Task: estimate the DFT-r2SCAN result for PtRhNi in Cmcm.
Answer: site-projected magnetic moment of Ni 1.05 μ_B, site-projected magnetic moment of Rh 0.86 μ_B and site-projected magnetic moment of Pt 0.40 μ_B

Task: estimate the r²SCAN+U result for BiUTiO6 in P-31c.
Answer: site-projected magnetic moment of U 0.90 μ_B